Simulation summary

[DFT (PBEsol)] NiAs-type vanadium monophosphide (10-10) surface, 10.7 Å slab: specific surface energy = 1.90 J/m2
[MACE-MPA-0 (machine-learned potential)] FeTi2S2Se2 (001) surface (C2/m), 10.5 Å slab: specific surface energy = 0.99 J/m2
[PBE+D3] Cd2SeTe (11-20) surface (P3m1), 6.8 Å slab (remark: doubtful: it includes the strain energy of another functional's geometry): specific surface energy = 0.34 J/m2
[DFT-LDA] MgZnSe2 (11-20) surface (R3m), 4.0 Å slab: specific surface energy = 0.46 J/m2
[DFT (PBE)] NaPd3 (100) surface (I4/mmm), 3.9 Å slab (remark: doubtful: it includes the strain energy of another functional's geometry): specific surface energy = 0.71 J/m2
[r2SCAN meta-GGA] ZrTiSi2 (100) surface (P21/m), 5.1 Å slab (remark: doubtful: it includes the strain energy of another functional's geometry): specific surface energy = 1.86 J/m2
[DFT (PBEsol)] iridarsenite (iridium diarsenide), (010) slab, 9.1 Å slab: specific surface energy = 1.59 J/m2
[DFT-LDA] Sn5SSe4 (11-20) surface (R-3m), 8.4 Å slab (remark: doubtful: it includes the strain energy of another functional's geometry): specific surface energy = 0.45 J/m2
[MACE-MPA-0 (machine-learned potential)] AlGa2P3 (100) surface (Cmc21), 11.6 Å slab: specific surface energy = 0.64 J/m2
[MACE-MPA-0 (machine-learned potential)] Sc3Al2N5 (Immm), (010) surface, 6.6 Å film: specific surface energy = 1.10 J/m2
[DFT (PBE)] HfTiO4 (hafnium titanate) (P21), (001) slab, 5.1 Å slab (remark: doubtful: it includes the strain energy of another functional's geometry): specific surface energy = 2.31 J/m2
[MEAM (force field)] Fe2Co (010) surface (Fmmm), 4.0 Å slab: specific surface energy = 2.27 J/m2
[PET-OMat-S+D3(BJ) (machine-learned potential)] Al2Ga3P5 (I-4m2), (100) surface, 7.8 Å film: specific surface energy = 1.08 J/m2
[DFT (PBE)] TlGaPAs (11-20) surface (P3m1), 8.2 Å slab (remark: doubtful: it includes the strain energy of another functional's geometry): specific surface energy = 0.24 J/m2
[DFT (PBE)] Hf3TiNb2N6 (100) surface (C2/m), 13.4 Å slab: specific surface energy = 1.29 J/m2
[revPBE+D3] layered hexagonal AlN (P63/mmc), (10-10) surface, 14.3 Å film (remark: doubtful: it includes the strain energy of another functional's geometry): specific surface energy = 2.49 J/m2
[MACE-MPA-0 (machine-learned potential)] W6Mo (11-20) surface (R-3), 6.0 Å slab: specific surface energy = 3.46 J/m2
[DFT (PBEsol)] rutile GeO2 (P42/mnm), (101) surface, 7.2 Å film (remark: doubtful: it includes the strain energy of another functional's geometry): specific surface energy = 1.65 J/m2
[PET-OMAD-S (machine-learned potential)] Cd2SSe (11-20) surface (P3m1), 6.4 Å slab: specific surface energy = 0.35 J/m2
[EAM (force field)] MgAg (10-10) surface (R-3m), 5.2 Å slab: specific surface energy = 0.69 J/m2
[DFT (PBE)] AuGaTe2 (11-20) surface (R3m), 8.9 Å slab (remark: doubtful: it includes the strain energy of another functional's geometry): specific surface energy = 0.06 J/m2
[SevenNet-l3i5 (machine-learned potential)] zinc-blende cadmium(II) telluride (110) surface (F-43m), 6.8 Å slab: specific surface energy = 0.20 J/m2
[EAM (force field)] NiFe (R-3m), (11-20) surface, 4.9 Å film: specific surface energy = 1.85 J/m2
[PET-OMat-S (machine-learned potential)] Cs2GeCl6 (Fm-3m), (111) surface, 17.7 Å film: specific surface energy = 0.05 J/m2